Calculated properties

Task: estimate the optB88-vdW result for the (110) surface of Nb5WMn4 (P4/mmm) (8.7 Å film) (remark: doubtful: it includes the strain energy of another functional's geometry).
Answer: surface energy 2.9 J/m²

Task: estimate the PET-OMAD-S (machine-learned potential) result for Mg5Rh6Bi (Cmmm) (remark: without LO-TO splitting).
Answer: highest zone-center phonon 325 cm⁻¹

Task: estimate the PBEsol result for the (11-20) surface of PdNiIn3 (P-3m1) (6.7 Å film) (remark: doubtful).
Answer: density of states within about 0.2 eV of the Fermi level 0.478 states/eV per atom

Task: estimate the HISS result for Al5Se8 (001) (F-43m) (15.6 Å film).
Answer: density of states within about 0.2 eV of the Fermi level 0.244 states/eV per atom

Q: What does rMS-RPBEl give for CsHS (101) (I4/m) (18.0 Å film) (remark: doubtful: it includes the strain energy of another functional's geometry)?
A: The surface energy is 0.1 J/m².

Task: estimate the HSE03 result for P substituting for Cu in Cu3AsS4 (P-43m) (1 in 12).
Answer: density of states within about 0.4 eV of the Fermi level 0.240 states/eV per atom

Q: What does PBEsol give for O substituting for N in ScZrN2 (R-3m) (1 in 14)?
A: The density of states within about 0.4 eV of the Fermi level is 0.240 states/eV per atom.

Task: estimate the r2SCAN result for Ti3MnPd4 (110) (P4/mmm) (6.5 Å film) (remark: doubtful).
Answer: surface energy 1.7 J/m²

Q: What does HSE12 give for MgSnF6 (11-20) (R-3) (10.6 Å film)?
A: The computed band gap is 7.9 eV.

Q: What does HSE06+D3(BJ) give for the neutral Se vacancy (V_Se) (site 1 of 2) in ZrSe2Br2 (P-1) (30-atom cell)?
A: The computed widest gap near the Fermi level is 2.054 eV and the computed gap between filled and empty levels is 2.054 eV.

Task: estimate the HSE06 result for Ga3AlP2Sb2 (11-20) (R3m) (4.1 Å film).
Answer: computed smallest direct gap 2.384 eV

Q: What does r2SCAN-L give for RuCo2Al3 (P4/mmm) (remark: doubtful: it includes the strain energy of another functional's geometry)?
A: The formation energy is -0.6 eV per atom.

Q: What does optPBE-vdW give for Sn substituting for Ga in Zr6CuGa2 (P31m) (1 in 12) (remark: doubtful: it includes the strain energy of another functional's geometry)?
A: The substitution energy is -0.1 eV.

Task: estimate the LDA result for BaSn2Ge2 (I4/mmm) (remark: doubtful: it includes the strain energy of another functional's geometry).
Answer: formation energy -0.3 eV per atom

Q: What does PBEsol+SOC give for RhCo3 (110) (P4/mmm) (3.6 Å film)?
A: The work function is 4.8 eV.

Q: What does r2SCAN+D3(BJ) give for Zr incorporated on the Ga sublattice (Zr_Ga) (site 1 of 2) in gamma-GaSe (1 in 14)?
A: The substitution energy is 0.8 eV.